Formula	Case	Theory	Remark	Result
a free-standing (110) film of 6 cation layers cut from rutile (P42/mnm) SnO2	2×1 cell, bare, doped with 1 Ge for Sn per 43 Å² cell, dopants in the second cation layer	r2SCAN+rVV10	not checked against measurements	solution energy (taking up rutile GeO2 and giving off rutile SnO2) 0.517 eV per Ge; change on doping in the vacuum-level step (face near the dopants minus far face) 0.08 eV
slab model of the tetragonal Hf$_{0.5}$Zr$_{0.5}$O$_{2}$ (101) surface (P42/nmc, free-standing, 6 cation layers)	indexed on a 3.6 × 3.6 × 5.2 Å cell, Hf and Zr in alternate planes, with 2 H2O taken up on each face, doped with 1 Ge for Hf per 45 Å² cell, dopants in the second cation layer at the face with the higher vacuum level before doping	PBEsol on r2SCAN+rVV10 geometries	not checked against measurements	solution energy (taking up rutile GeO2 and giving off monoclinic HfO2) -0.099 eV per Ge
free-standing (111) slab of monoclinic (P21/c) ZrO$_{2}$ with 6 cation layers	bare, Ge_Zr doping, 1 per 49 Å² cell, dopants in the first subsurface cation layer	LDA on r2SCAN+rVV10 geometries	not checked against measurements	solution energy (taking up rutile GeO2 and giving off monoclinic ZrO2) 0.754 eV per Ge; change on doping in the vacuum-level step (face near the dopants minus far face) 0.12 eV